First-principles data

According to ωB97M-V/SMD//B3LYP-D4, the aqueous cleavage of the Si-O bond of Si(CH3)2-O in the ring Si(CH3)2O(SiH2O) (a cluster model of a low-k organosilicate) by HF (3 further explicit waters, etchant at 1 mol/L, associative path) (remark: this method missed its lab check; the change with temperature is unreliable; a structure keeps a stray imaginary mode) has a free energy of activation ΔG_act (80 °C, max. rise from reactants or any prior minimum) of 45.5 kJ mol⁻¹ and a log10 k (Eyring, per bond, k in s⁻¹, 80 °C, 1 M etchant) of 6.1.

At the ωB97M-V/SMD//B3LYP-D4 level, water attack on the SiN_x model cluster Si(NH₂)₂(OH)-NHSiH₃ in the aqueous phase with rupture of the Si–N bond (in neat water with 4 additional explicit waters, associative route) (remark: this method missed its lab check; the change with temperature is unreliable; ωB97M-V's Si-N barriers are far below those from measured etch rates) shows a free energy of activation ΔG_act (80 °C, max. rise from reactants or any prior minimum) of 69.7 kJ mol⁻¹, a decadic logarithm of the Eyring–Polanyi rate per bond in s⁻¹ at 80 °C in neat water of 2.6, a free energy of activation ΔG_act (160 °C, max. rise from reactants or any prior minimum) of 86.5 kJ mol⁻¹ and a decadic logarithm of the Eyring–Polanyi rate per bond in s⁻¹ at 160 °C in neat water of 2.5.

According to ωB97M-V/SMD//B3LYP-D4, the aqueous cleavage of the Zn-O bond of Zn(OH)(H2O)2-OZn(OH)(H2O)2 (a cluster model of an oxide of In, Ga, Zn or Sn, such as IGZO or ITO) by NH2OH (by its O) (explicit solvation by 3 further H2O, 1 mol dm⁻³ etchant, mechanism in which the metal first coordinates the new ligand) (remark: this method missed its lab check; the change with temperature is unreliable; the metal has fewer neighbors than in many solids, so may react far more easily than its film; the metal may hold too few waters; ωB97M-V's barriers on metals are below measured ones; forms with a further bridge, which can be much lower, were left out) has a free energy of activation ΔG_act (80 °C, max. rise from reactants or any prior minimum, even off-path) of 37.3 kJ mol⁻¹ and a log10 k (Eyring, per bond, k in s⁻¹, 80 °C, 1 M etchant) of 7.4.

According to ωB97M-V/SMD//B3LYP-D4, the wet-etch step in which H₂O₂, its O-O bond intact, cleaves the Ge-O bond of Ge(OH)₃-OH in water (associative pathway, 3 additional explicit waters, etchant concentration 1 mol/L) (remark: this method missed its lab check; the change with temperature is unreliable) has a free energy of activation ΔG_act (80 °C, max. rise from reactants or any prior minimum) of 67.4 kJ mol⁻¹ and a log10 k (Eyring, per bond, k in s⁻¹, 80 °C, 1 M etchant) of 2.9.

According to ωB97M-V/SMD//B3LYP-D4, the oxidation of SiF₃-H at the Si-H bond by aqueous H₂O₂ in the presence of HCl (nonconcerted oxidation, 3 additional explicit H₂O, 1 M preformed etchant complex) (remark: this method missed its lab check; the change with temperature is unreliable) has a free energy of activation ΔG_act (80 °C, max. rise from reactants or any prior minimum) of 105.8 kJ mol⁻¹ and a decadic logarithm of the Eyring–Polanyi rate per bond in s⁻¹ at 80 °C with the pre-formed etchant complex at 1 mol dm⁻³ of -2.8.

According to ωB97M-V/SMD//B3LYP-D4, the splitting of the silicon model compound SiH₂(SiH₃)-SiH₃ at the Si-Si bond by the F⁻ anion in water (associative pathway, 2 additional explicit waters, etchant concentration 1 mol/L) (remark: this method missed its lab check; the change with temperature is unreliable; rough, as its top isn't a saddle) has a free energy of activation ΔG_act (80 °C, max. rise from reactants or any prior minimum) of 88.6 kJ mol⁻¹ and a log10 k (Eyring, per bond, k in s⁻¹, 80 °C, 1 M etchant) of -0.2.

At the ωB97M-V/SMD//B3LYP-D4 level, the aqueous reaction Si(NH₂)(OH)₂-NHSiH₃ + H₃PO₄ + H₃O⁺ (Si–N cleavage, silicon nitride cluster model) (microsolvated by 3 additional H2O, c(preassociated etchant) = 1 mol/L, associative path) (remark: this method missed its lab check; the change with temperature is unreliable; probably overstates the barrier, as another protonated group would leave first; ωB97M-V's Si-N barriers are far below those from measured etch rates) shows a free energy of activation ΔG_act (80 °C, max. rise from reactants or any prior minimum) of 18.2 kJ mol⁻¹, a decadic logarithm of the Eyring–Polanyi rate per bond in s⁻¹ at 80 °C with the pre-formed etchant complex at 1 mol dm⁻³ of 10.2, a free energy of activation ΔG_act (160 °C, max. rise from reactants or any prior minimum) of 18.9 kJ mol⁻¹ and a decadic logarithm of the Eyring–Polanyi rate per bond in s⁻¹ at 160 °C with the pre-formed etchant complex at 1 mol dm⁻³ of 10.7.

According to ωB97M-V/SMD//B3LYP-D4, the aqueous cleavage of the Sn-O bond of Sn(OH)3-OSn(OH)3 (a cluster model of SnO2) by HF2⁻ (6 further explicit waters, etchant at 1 mol/L, a path on which the metal first binds the new group) (remark: this method missed its lab check; the change with temperature is unreliable; the metal has fewer neighbors than in many solids, so may react far more easily than its film; the metal may hold too few waters; ωB97M-V's barriers on metals are below measured ones; forms with a further bridge, which can be much lower, were left out) has a free energy of activation ΔG_act (80 °C, max. rise from reactants or any prior minimum) of 61.1 kJ mol⁻¹ and a log10 k (Eyring, per bond, k in s⁻¹, 80 °C, 1 M etchant) of 3.8.